compound; space group; system; functional; E_form [eV per atom]; experimental value
SrP2; P21/c, no. 14; -; DFT (r2SCAN); -0.95; -
LiTlCd2O4; Cm, no. 8; -; DFT (r2SCAN); -1.19; -
NaCl-type rubidium bromide; -; -; r2SCAN+rVV10; -1.98; formation enthalpy -389 kJ/mol, or -2.02 eV/atom (298 K)
Li5CuSe3; P3m1, no. 156; -; hybrid DFT (HSE06); -1.20; -
TaVW4C3; Cm; -; DFT (r2SCAN); -0.23; -
ScRu6P4; P-6m2, no. 187; -; DFT (r2SCAN); -0.79; -
ZnNiMn2F8; Immm, no. 71; -; DFT (PBE); -2.16; -
CsLi2Mg2Sn2; R-3m; -; DFT (r2SCAN); -0.28; -
LiBe2(BO3)F2; C2, no. 5; -; DFT (r2SCAN); -2.96; -
Al2ReN4; I-4, no. 82; -; DFT (r2SCAN); -0.62; -
Sr2MnGaO5; Cmc21; -; DFT (r2SCAN); -2.57; -
Mn(OH)3; P1; -; r2SCAN+rVV10; -1.42; Mn(OH)3 (phase not stated): formation enthalpy -212 kcal/mol (298 K, precipitated)
AgAuCl2F2; P21/c, no. 14; -; optB86b-vdW; -0.84; -
NiRhF8; P-1, no. 2; -; r2SCAN+U; -1.61; -
Cr2NCl3; P21/m, no. 11; -; r2SCAN+U; -0.93; -
RbPd2Sb2; I4/mmm, no. 139; nonmagnetic calculation; DFT (r2SCAN); -0.48; -
ScTcSi; Pnma, no. 62; -; DFT (r2SCAN); -0.78; -
CrNb3N4; Pm-3m, no. 221; -; DFT (PBE); -0.82; -
CsVI3; P63/mmc, no. 194; -; r2SCAN+rVV10; -1.26; -
Ba2Cu2MnO2Te2; I4/mmm; -; DFT (r2SCAN); -1.55; -
KLi4Br5; I-4; -; r2SCAN+rVV10; -1.73; -
monosilane; I-43m, no. 217; -; r2SCAN+D3; 0.00; -
gallium oxychloride; Pca21, no. 29; -; HSE06+D3; -1.70; -
Ra3Pr2O6; R3, no. 146; -; DFT (r2SCAN); -2.96; -
TiNb3S6; P6322; -; DFT (PBE); -1.28; -
Ag2RaGeTe4; I222; -; DFT (r2SCAN); -0.60; -
Y(BH4)Br2; C2/c, no. 15; -; r2SCAN+rVV10; -0.94; -
Na2CaPbO4; P2/c, no. 13; -; DFT (PBE); -1.71; -
Rb2PdS6; I4/m; -; r2SCAN+rVV10; -0.65; -
Mn2NiGa; Pmma, no. 51; -; r2SCAN+rVV10; -0.20; -
Li4Ti3O7; P1, no. 1; -; r2SCAN+U; -2.87; -
LaRh3Ga2; P6/mmm, no. 191; -; DFT (r2SCAN); -0.87; -